cubic Co₃Ni (Pm3̄m, no. 221) (at p = 8 GPa) was studied in PBEsol+DMFT, where its maximum long-time d-shell magnetic moment in the paramagnetic phase equals 0.770 μ_B, its maximum equal-time d-shell moment equals 1.599 μ_B and its m*/m_band equals 2.225.